Simulation summary

an N dangling bond (backed by two Ga and one Al) with O in place of the N near the interface of Al2O3 on Al0.25Ga0.75N(0001), 1.3 Å into the Al0.25Ga0.75N from interface 2, the N face, (000-1), of Al0.25Ga0.75N against Al2O3 by HISS (remark: one site in one model; shallow levels aren't counted) => q (E_VBM ≤ E_F ≤ E_CBM, Al0.25Ga0.75N) 0.00 e